Computed values

- amorphous 49.5HfO$_2$–40.7ZrO$_2$–9.9Sc$_2$O$_3$ (mol%): r2SCAN+rVV10 (remark: a learned potential made the glass; this method failed its lab check; its conductivities tend to be low) κ$_{AF}$ at 300 K 0.945 W/m·K, thermal diffusivity D at T = 300 K 0.361 mm²/s
- amorphous Si69B31 oxynitride with 34% N: r2SCAN+rVV10 (remark: a learned potential made the glass; the cells have voids) isochoric specific heat capacity from harmonic phonons at 100 K 0.239 kJ/(kg K), isochoric specific heat capacity from harmonic phonons at 150 K 0.393 kJ/(kg K), isochoric specific heat capacity from harmonic phonons at 200 K 0.531 kJ/(kg K), isochoric specific heat capacity from harmonic phonons at 250 K 0.651 kJ/(kg K), isochoric specific heat capacity from harmonic phonons at 300 K 0.755 kJ/(kg K), isochoric specific heat capacity from harmonic phonons at 400 K 0.917 kJ/(kg K)
- a-Si$_{0.54}$Al$_{0.46}$O$_{0.795}$N$_{0.65}$: DFT-r2SCAN (remark: a learned potential made the glass) low-frequency dielectric constant 8.723
- amorphous Co$_{50}$Ta$_{50}$ alloy: DFT-r2SCAN (remark: a learned potential made the glass) isochoric specific heat capacity from harmonic phonons at 100 K 0.136 kJ/(kg K), isochoric specific heat capacity from harmonic phonons at 150 K 0.169 kJ/(kg K), isochoric specific heat capacity from harmonic phonons at 200 K 0.184 kJ/(kg K), isochoric specific heat capacity from harmonic phonons at 250 K 0.192 kJ/(kg K), isochoric specific heat capacity from harmonic phonons at 300 K 0.197 kJ/(kg K), isochoric specific heat capacity from harmonic phonons at 400 K 0.201 kJ/(kg K)